1. NiB2SiO6 in No. 148: AM05+SOC largest local magnetic moment (spin contribution) 1.586 μB, max. abs. orbital moment on a single atom 0.143 μB
2. MgSc2SiN4 in No. 121: r2SCAN elastic stiffness coefficient c13 141.2 GPa, elastic stiffness coefficient c33 187.1 GPa, elastic stiffness coefficient c44 84.19 GPa, Poisson's ratio νH in the Hill approximation 0.336, polycrystalline longitudinal sound velocity 8.531 km/s, aggregate shear-wave velocity VS 4.243 km/s
3. ordered ZnS0.5Se0.5 in No. 8: PBEsol total energy with respect to the Pm-ordered phase 1.834 meV per atom
4. LaAlF6 in No. 225, +2% uniaxial strain along [110], other dimensions held: rSCAN (remark: doubtful) direction-averaged hole mass mh (harmonic mean) 5.700 m₀
5. Cs2CdSnTeSe3 in No. 8: MACE-MPA-0 (machine-learned potential) bulk modulus K 14 GPa
6. InB6Sb7 in No. 146: SevenNet-0+D3(BJ) (machine-learned potential) elastic stiffness coefficient c44 26.49 GPa, Poisson's ratio νH in the Hill approximation 0.375, estimated Vickers hardness (empirical correlation) 4.287 GPa, polycrystalline longitudinal sound velocity 4.745 km/s, aggregate shear-wave velocity VS 2.122 km/s, θD^el 265.2 K
7. Mg7Sn in No. 225, +3% biaxial strain in the (001) plane, other dimensions held: r2SCAN DOS within ~0.2 eV of EF 0.376 states/eV per atom, strain energy per atom 11.79 meV per atom, ⟨σ∥⟩ (tension positive) 2.553 GPa
8. ordered Hf0.5Zr0.5Ni2Si2 in No. 65: SCAN (remark: doubtful: it includes the strain energy of another functional's geometry) formation energy -0.81 eV atom⁻¹
9. CaAu4As2 in No. 166: r2SCAN D_calc 11.54 g/cm³, avg. NN distance rNN 2.698 Å, a-axis lattice constant 4.526 Å, c-axis length 23.79 Å, average nearest-neighbor distance at the 4-coordinate As site 2.623 Å
10. CoNi2Cu5 in No. 12: SCAN DOS within ~0.2 eV of EF 0.594 states/eV per atom, electron spin polarization in an energy window around EF -40.72 %, largest local magnetic moment (spin contribution) 1.873 μB
11. CaZn7O12 in Im-3, +2% biaxial strain in the (001) plane: SevenNet-0 (machine-learned potential) strain energy per atom 1.991 meV per atom, ⟨σ∥⟩ (tension positive) 1.469 GPa
12. RbCdInI4Br2 in No. 5, +0.75% biaxial strain in the (001) plane: r2SCAN strain energy per atom 0.346 meV per atom, ⟨σ∥⟩ (tension positive) 0.197 GPa
13. PtNiCu2Al6 in No. 156: r2SCAN formation energy -0.56 eV atom⁻¹
14. In (indium metal) in No. 139, +2% uniaxial strain along [001]: PBEsol+D3 DOS within ~0.2 eV of EF 0.398 states/eV per atom, mean Fermi speed 16.33 10⁵ m/s
15. Cs3Rb2CuBiSb in No. 160: BEEF-vdW conduction-band effective mass 0.16 m₀
16. ordered AgCNTe0.75S0.25 in No. 6: HSE06 calculated band gap 2.63 eV
17. Ti2CrZn in No. 123: MACE-MPA-0 (machine-learned potential) bulk modulus K 113 GPa
18. Cs2ZrBr5Cl in No. 107: r2SCAN formation energy -2.10 eV atom⁻¹
19. τ-manganese aluminum in No. 123: r2SCAN-L net magnetic moment μ 1.20 μB per atom
20. Co2Ge (dicobalt germanide) in No. 62, +0.8% uniaxial strain along [010]: PBEsol (remark: doubtful) net magnetic moment μ 0.34 μB per atom
21. ordered Ga0.8Al0.2P in No. 119, at 4.5 GPa: DD-r2SCANH calculated minimum vertical band gap 2.274 eV, optical transition energy (median) 5.654 eV
22. TaCo2Al5 in No. 139: LDA power reflection coefficient at 589 nm 54.74 %, real part of the complex refractive index at 589 nm 3.527, extinction coefficient κ (λ = 589 nm) 3.267, real part of the complex refractive index at 193 nm 1.608, extinction coefficient κ (λ = 193 nm) 2.610
23. CrGa2 in No. 191: r2SCAN (remark: without LO-TO splitting) highest phonon wavenumber at q = 0 (without LO–TO splitting) 236 1/cm
24. PdCu2Ag in No. 123: r2SCAN lowest q = 0 optical phonon frequency ν_opt (minus sign if imaginary) 119.0 1/cm